Computed values

the reaction Rh(CO)(N₂)(g) + e⁻ → Rh(N₂)⁺(g) + CO(g) + 2e⁻ was studied in r2SCAN-D4//ωB97X-D3(BJ) (remark: not checked against measurements), where its 0 K thermochemical threshold energy equals 9.96 eV.
Within a collision-limit estimate on ωB97M-V//PBE0-D3(BJ), the gas-phase reaction GeMe2F2 → GeMe2F + F (remark: not checked against measurements) is found to have an upper-bound log10 k(p→∞) at 200 °C, with k in s⁻¹ of -43.5, an upper-bound log10 k(p→∞) at 300 °C, with k in s⁻¹ of -32.8 and an upper-bound log10 k(p→∞) at 400 °C, with k in s⁻¹ of -25.3.
Ba-doped polar orthorhombic ZrO₂ (Pca2₁) with Ba on 3.12% of cation sites and charge-compensating vacancies on 1.56% of O sites (epitaxially strained to the (001) plane of the polar phase at 0% biaxial strain, in its own lowest-energy orientation, single Zr₃₁BaO₆₃ SQS) was studied in DFT (PBEsol) (remark: not checked against measurements), where its minimum pseudocubic lattice parameter equals 5.052 Å, its intermediate pseudocubic lattice parameter equals 5.098 Å and its longest pseudocubic lattice constant equals 5.276 Å.
Within DFT (r2SCAN), a free-standing 0.68 nm thick (110) film of Ir (Fm-3m) (5 atomic layers, with 9.5 N atoms/nm² adsorbed in an ordered layer on the top face, 300 K, current along [001]) (remark: not checked against measurements; the adsorbed layer is unstable against desorbing as molecules) is found to have a ballistic-limit G/W of 8.25 G₀/nm, a ballistic conductance per unit area of 0.938 ×10¹⁵ S/m², a (G_bal/A)/(G_bal/A)_bulk of 0.464 and a conductivity relative to bulk at the same constant relaxation time of 0.173.